Simulation summary

BH2N(C(CH3)(NCH3))(CH3)* on Co(0001) was studied in detailed balance with unit sticking on optB88-vdW//rev-vdW-DF2 (remark: the same calculation in rev-vdW-DF2 missed its lab check on binding energies; a lower, chelated state may have been missed), where its lg(k_des/s⁻¹) at T = 300 °C equals -0.6 and its lg(k_des/s⁻¹) at T = 400 °C equals 2.3.
Within detailed balance with unit sticking on rev-vdW-DF2, Al(C2H5)2I adsorbed on θ-CuAl2(001) with Al termination (remark: this method missed its lab check on binding energies) is found to have a lg(k_des/s⁻¹) at T = 200 °C of 1.3.
C2H4* on Al-terminated NiAl(100) was studied in detailed balance with unit sticking on optB88-vdW//rev-vdW-DF2 (remark: the same calculation in rev-vdW-DF2 missed its lab check on binding energies), where its lg(k_des/s⁻¹) at T = 200 °C equals -2.9, its lg(k_des/s⁻¹) at T = 300 °C equals 0.5 and its lg(k_des/s⁻¹) at T = 400 °C equals 2.8.
NH3 adsorbed on Al/Cu-terminated η2-CuAl(001) (axes b < c < a) was studied in detailed balance with unit sticking on optB88-vdW//rev-vdW-DF2 (remark: the same calculation in rev-vdW-DF2 missed its lab check on binding energies), where its lg(k_des/s⁻¹) at T = 200 °C equals 4.5, its lg(k_des/s⁻¹) at T = 300 °C equals 6.4 and its lg(k_des/s⁻¹) at T = 400 °C equals 7.6.
Within detailed balance with unit sticking on optB88-vdW//rev-vdW-DF2, AlH2(EtCp) adsorbed on Al-terminated Ni2Al3(10-11) (remark: the same calculation in rev-vdW-DF2 missed its lab check on binding energies; an adsorbate's ring lies on the surface, and has nearly left its metal) is found to have a lg(k_des/s⁻¹) at T = 200 °C of -5.7, a lg(k_des/s⁻¹) at T = 300 °C of -1.1 and a lg(k_des/s⁻¹) at T = 400 °C of 2.1.
Al(C2H5)2Cl on Al/Ir-terminated IrAl(110) was studied in detailed balance with unit sticking on rev-vdW-DF2 (remark: this method missed its lab check on binding energies), where its lg(k_des/s⁻¹) at T = 300 °C equals 0.7.
Al(C2H5)2Cl on Al/Co-terminated CoAl(110) was studied in detailed balance with unit sticking on r2SCAN+rVV10//rev-vdW-DF2 (remark: the same calculation in rev-vdW-DF2 missed its lab check on binding energies; the slab's lower magnetic state isn't used), where its lg(k_des/s⁻¹) at T = 300 °C equals 0.5.
SiI3N(CH3)2* on TiSi2(131) (C54 phase, Si/Ti termination, cell with a < b < c) was studied in detailed balance with unit sticking on optB88-vdW//rev-vdW-DF2 (remark: the same calculation in rev-vdW-DF2 missed its lab check on binding energies; an adsorbed state has a lower form, perhaps behind a barrier; some starts fell apart, so it may be short-lived), where its lg(k_des/s⁻¹) at T = 200 °C equals -2.2, its lg(k_des/s⁻¹) at T = 300 °C equals 1.3 and its lg(k_des/s⁻¹) at T = 400 °C equals 3.7.
Within detailed balance with unit sticking on rev-vdW-DF2, C6H6 adsorbed on Pt(111) (remark: this method missed its lab check on binding energies) is found to have a lg(k_des/s⁻¹) at T = 200 °C of -3.5, a lg(k_des/s⁻¹) at T = 300 °C of 0.2 and a lg(k_des/s⁻¹) at T = 400 °C of 2.8.
Within detailed balance with unit sticking on RPBE//rev-vdW-DF2, CH3N(CH3)CH2CHCH2 on (010)-oriented NiSi with a mixed Ni/Si terminating layer (crystal axes chosen so that b < a < c) (remark: the same calculation in rev-vdW-DF2 missed its lab check on binding energies) is found to have a lg(k_des/s⁻¹) at T = 200 °C of 7.8, a lg(k_des/s⁻¹) at T = 300 °C of 10.0 and a lg(k_des/s⁻¹) at T = 400 °C of 11.5.
Within detailed balance with unit sticking on optB88-vdW//rev-vdW-DF2, SiF3I* on Si-terminated Mo5Si3(110) (remark: the same calculation in rev-vdW-DF2 missed its lab check on binding energies) is found to have a lg(k_des/s⁻¹) at T = 200 °C of 12.4, a lg(k_des/s⁻¹) at T = 300 °C of 12.9 and a lg(k_des/s⁻¹) at T = 400 °C of 13.3.
AlH3 on Al/Ru-terminated RuAl(110) was studied in detailed balance with unit sticking on RPBE//rev-vdW-DF2 (remark: the same calculation in rev-vdW-DF2 missed its lab check on binding energies), where its lg(k_des/s⁻¹) at T = 200 °C equals -19.5, its lg(k_des/s⁻¹) at T = 300 °C equals -13.4 and its lg(k_des/s⁻¹) at T = 400 °C equals -9.1.